Computed values

HSE06 predicts that the complex formed by an arsenic dopant on a silicon site and a carbon dopant on a silicon site in alpha-quartz SiO2 in P3_221 (energetically preferred configuration in each charge state) (remark: not checked against measurements) has a relaxation volume (charge +1, Fermi level at the valence band top) of -24.2 Å³, a relaxation volume (charge +1, Fermi level at the conduction band bottom) of -7.4 Å³, a slope of the formation energy with tensile biaxial strain in the (001) plane (charge +1, Fermi level at the valence band top) of 99 meV/%, a slope of the formation energy with tensile strain under uniaxial stress along [100] (charge +1, Fermi level at the valence band top, minimum over orientations) of 22 meV/% and a slope of the formation energy with tensile strain under uniaxial stress along [100] (charge +1, Fermi level at the valence band top, maximum over orientations) of 86 meV/%.
PBEsol ΔSCF on r2SCAN+rVV10 geometries predicts that a surface Ga atom (bonded to 3 O, and to O of the adsorbate; 0.1 Å below the adsorbate-free surface's top heavy atom) beside the adsorbed product of the step H2O → OH* + H* (H2O dissociates at a bond to H) on adsorbate-free β-Ga2O3(010) (at a coverage of 0.73/nm²) (remark: its lab check passed, but had no case like this; the surface is metastable, as it has a lower form; its calibration, in a metal, may not carry over; the product may have lower forms) has a core-level Ga 2p3/2 binding energy (from the vacuum level of the adsorbate-free surface, calibrated to one measured line) of 1123.66 eV.
r2SCAN+rVV10 gives the etch step (*Ge)(*GeF)2GeF + F(g) → (*GeF)2GeF2 + *Ge• (F• breaking the Ge-Ge back bond) on Ge(110) capped by a monolayer of F, one on each topmost Ge (A = 1.36 nm² per surface cell) (remark: this method missed its lab check on barriers; no saddle was found; semilocal DFT tends to lower or remove radicals' barriers) an activation barrier (from the start of the path) of 0.00 eV.
r2SCAN+rVV10 gives antipolar o-ZrO2 (Pbca) with 6.25% La cation substitution compensated by 1.56% vacancies on the O sublattice (Zr30La2O63 SQS supercell, one configuration, matched to the polar phase's (111) plane at 0% biaxial strain, own lowest-energy orientation) a mean Bader charge of La of 2.14 e, a mean Bader charge of Zr of 2.68 e and a mean Bader charge of O of -1.35 e.
r2SCAN gives an In atom (bonded to 6 O; 3.71 Å from the defect) at an O vacancy (charge +2; the missing O was bonded to 2 In and 2 Ga; nearest metals Ga at 2.3 Å, In at 2.3 Å, Ga at 2.4 Å, In at 2.6 Å and Ga at 3.4 Å) in amorphous In-Ga oxide (In:Ga = 3:1) (remark: such values missed their lab check, which had only other elements; a learned potential made the glass; includes a lasting rearrangement of the glass) a quadrupole coupling C_Q of ¹¹⁵In of -177 MHz and a field-gradient asymmetry η of 0.89.
rev-vdW-DF2 gives CH2OH adsorbed on the Mo(321) surface with 1.8 preadsorbed acetylacetonate ligands per nm² (1.67 nm² cell, acac: acetylacetonate) (remark: this method missed its lab check on clean surfaces; the layer has a lower arrangement that the search missed; the clean surface's cell may differ in width) a change in adsorption energy from the clean surface (positive if weaker) of 0.06 eV.
optB88-vdW//rev-vdW-DF2 gives the reaction HfH(cyclo[CCHCHCHCH])Cp(NH)* → HfH(cyclo[CCHCHCHCH])(Cp)* + NH* on Hf/N-terminated HfN(100) (remark: this method puts whole depositions too far uphill) a reaction energy (each species adsorbed separately) of 1.57 eV.
HSE06 on r2SCAN geometries gives an O atom (bonded to 4 Zn; 2.89 Å from the defect) at an O vacancy with one H 3.5 Å away (charge -1; as H on metal; the missing O was bonded to 1 In and 3 Zn; the metals nearest to the vacant site are In at 1.6 Å, Zn at 1.9 Å, Zn at 2.6 Å, Zn at 2.6 Å and Zn at 3.0 Å) in amorphous In-Zn-O with In:Zn = 1:5 (remark: such values missed their lab check; a learned potential made the glass; metals trap two of the electrons, and in HSE06 such forms are almost never as stable as charge +1; includes a lasting rearrangement of the glass) a quadrupole coupling C_Q of ¹⁷O of -2.32 MHz.
r2SCAN gives an In atom (with a share of the trapped electrons; neighbours O at 2.08, 2.14, 2.23 and 2.28 Å; nearest metal In at 2.76 Å; 2.11 Å from the defect) at an O vacancy with one H 3.6 Å away (charge -1; as H on metal; the missing O was bonded to 2 In and 1 Zn; the metals nearest to the vacant site are In at 1.6 Å, In at 2.1 Å, In at 2.2 Å, Zn at 2.6 Å and Zn at 3.1 Å) in non-crystalline In–Ga–Zn oxide with [In]:[Ga]:[Zn] = 3:1:1 (remark: a learned potential made the glass; it may ionize in a larger cell; metals trap two of the electrons, and in HSE06 such forms are almost never as stable as charge +1) a gain of s electrons in the atom's sphere (relative to the same atom without the defect) of 0.12.
LAK on r2SCAN geometries gives a Zn atom (bonded to 4 O at 1.90 to 2.14 Å) in amorphous In-Zn-O with In:Zn = 1:2 (defect-free, melt-quenched sample 5) (remark: such values missed their lab check; a learned potential made the glass) a quadrupole coupling C_Q of ⁶⁷Zn of 26.2 MHz.
r2SCAN with a full core hole predicts that an O atom (of a hydroxyl; neighbours Zn at 2.05 Å (which has 5 O), In at 2.22 Å (6 O), In at 2.25 Å (6 O); H at 0.967 Å; 0.97 Å from the defect) at interstitial H (charge +1; as a hydroxyl; nearest metals Zn at 2.6 Å, In at 2.7 Å, In at 2.8 Å, Ga at 3.2 Å and Ga at 3.2 Å) in low-density a-InGaZnO4 model with ρ = 5.53 g·cm⁻³ (remark: such values missed their lab check; a learned potential made the glass; includes a lasting rearrangement of the glass) has a shift of the onset of the O K-edge absorption (relative to the same atom without the defect) of 1.74 eV and a shift of the centroid of the O K-edge absorption (relative to the same atom without the defect) of 0.79 eV.
HSE06-D3(BJ)//r2SCAN+rVV10 predicts that the reaction O-H* + ZrCp(NMe2)3 → O-Zr(C5H5)(NMe2)2* + HNMe2 (first ligand exchange) on hydroxylated wurtzite ZnO(10-10) with 3.0 terminal OH, 3.0 bridging OH and 3.0 H2O per nm² (lateral cell area of 1.34 nm²) (remark: not checked against measurements) has an adsorption energy before reaction (negative if bound) of -0.99 eV, a reaction energy (from the separated reactants to the separated products) of -1.73 eV, a reaction energy (from the separated reactants to the adsorbed products, before desorption) of -1.78 eV and a desorption energy of the gaseous product of 0.05 eV.
rev-vdW-DF2//r2SCAN+rVV10 predicts that ZnEt2 adsorbed on fluorinated hexagonal La2O3(0001), with 15.0 F per nm² (molecular adsorption, coverage 0.83 nm⁻²) (remark: not checked against measurements; one of several forms of this termination; the surface is metastable, as it has a lower form) has an adsorption energy (negative if bound) of -0.50 eV.
rev-vdW-DF2 on r2SCAN+rVV10 geometries predicts that the reaction Si-O + CH3OH → Si-OCH3 + H-O of one molecule with one Si-O bond in porous organosilicate glass (SiCOH) with two methyl groups to three Si (modelled as Si27C18O45H54) (at one 1.62 Å bond picked as typical, with the attacked Si bonded to 3 O and 1 C, and the leaving O to 2 Si at an angle of 139° to the bond) (remark: barely checked against measurements; the glass is a bond-switching model; probably about 0.2 eV too low, to judge by coupled cluster on molecules) has a transition-state energy (relative to the free gas and the empty glass) of 1.47 eV and an activation barrier (from the molecule's lowest state beside the bond) of 1.86 eV.
HSE06 on r2SCAN geometries gives an O atom (bonded to 2 In and 1 Zn; 2.68 Å from the defect) at an O vacancy holding two H (charge +2; as one H on metal and a hydroxyl; the missing O was bonded to 2 In and 2 Zn; nearest metals Zn at 1.9 Å, In at 2.1 Å, Zn at 2.6 Å, In at 3.0 Å and In at 3.6 Å) in amorphous In-Zn-O with In:Zn = 1:1 (remark: such values missed their lab check; a learned potential made the glass) a quadrupole coupling C_Q of ¹⁷O of 2.60 MHz.
r2SCAN gives cubic BAs in F-43m ((001)[110] shear loading, all other σij = 0) a strain energy (at 1.4% shear strain) of 1.3 meV/atom, a strain energy (at 3.5% shear strain) of 8.2 meV/atom, a strain energy (at 7% shear strain) of 32.5 meV/atom, a strain energy (at 10.5% shear strain) of 72.4 meV/atom, a strain energy (at 14% shear strain) of 126.7 meV/atom and a strain energy (at 17.5% shear strain) of 193.6 meV/atom.
LAK ΔSCF on r2SCAN geometries gives an In atom (neighbours O at 2.04, 2.07, 2.09, 2.09 and 2.32 Å; nearest metal Zn at 3.06 Å) in amorphous In-Ga-Zn oxide (In:Ga:Zn = 2:3:1) (defect-free, quenched sample 4) (remark: not checked against measurements; a learned potential made the glass) a core-level In 3d binding-energy shift (relative to its element's mean in the defect-free film) of -0.29 eV.
LAK on r2SCAN geometries predicts that an O atom (bonded to 1 In and 2 Ga; to 1 In and 3 Ga without the defect; 3.62 Å from the defect) at interstitial H (charge -1; as a hydroxyl; nearest metals Ga at 2.2 Å, In at 2.6 Å, Ga at 2.8 Å, Ga at 2.8 Å and Ga at 3.1 Å) in amorphous In-Ga-O with In:Ga = 1:5 (remark: such values missed their lab check; a learned potential made the glass; metals trap two of the electrons, and in HSE06 such forms are almost never as stable as charge +1; includes a lasting rearrangement of the glass) has a quadrupole coupling C_Q of ¹⁷O of 5.25 MHz.
PBEsol ΔSCF on r2SCAN geometries gives N on O's site next to P on Ge's site in alpha-quartz GeO2 in P3121 (charge 0, atom: N with 1 P at 1.54 Å and 1 Ge at 1.76 Å, part of the defect) (remark: such values missed their lab check) a core-level N 1s binding-energy shift (relative to N on O's site at charge -1) of 1.28 eV.
PBEsol on HSE06 geometries gives the complex formed by a phosphorus dopant on a nitrogen site and a nitrogen interstitial in hexagonal GaN (net charge 0, electron spin 1/2, roughly Cs local symmetry) a net spin on all the Ga atoms of 0.10 electrons, a net spin on all the N atoms of 0.36 electrons and a net spin on all the P atoms of 0.54 electrons.
HSE06 gives N on Si's site with added H near the interface of pseudomorphic Si0.75Ge0.25 on Si(001) (d_int = 3.1 Å (in Si0.75Ge0.25, from interface #1)) (remark: one site in one model; shallow levels aren't counted) a stable charge across the gap of Si0.75Ge0.25 of 0.00 e.
r2SCAN predicts that an excess argon atom in a-Ti37Al27C36 (mean over cells, most stable site half filled in equilibrium with ideal Ar gas) (remark: not checked against measurements; a site's energy may be too low, if the glass itself settled; a most stable site has a host atom moved to another place, and a lower one may have been missed; the glass itself settled at a site, which makes this unsure; a learned potential made the glass) has a log10 of the gas pressure in bar (25 °C) of 66.3, a log10 of the gas pressure in bar (100 °C) of 54.3 and a log10 of the gas pressure in bar (400 °C) of 33.0.
rev-vdW-DF2 gives the band of the symmetric Ti-O stretch of O bonded to three Ti (the lower in wavenumber of 2 such; 11 modes per cell) on TiN(111), with a full layer of O in the places of the next N (A_cell = 0.9 nm²) (remark: not checked against measurements; an idealized termination) an infrared intensity (per cell, field normal to the surface) of 0.0 km/mol.
r2SCAN predicts that interstitial O near the interface of amorphous HfO2 on amorphous InGaZn4O7 (1.0 Å into the amorphous InGaZn4O7 from interface 2, bonded to 2 O at charge +2, bonded to 2 Hf + 1 Zn at charge -2) (remark: one site in one model; includes a wider rearrangement of the stack; the defect moves or rebonds away from this site; not converged with the cell's size; its depth differs with its charge; the same calculation in HSE06 missed its lab check) has an effective correlation energy U (charge -1) of -0.52 eV.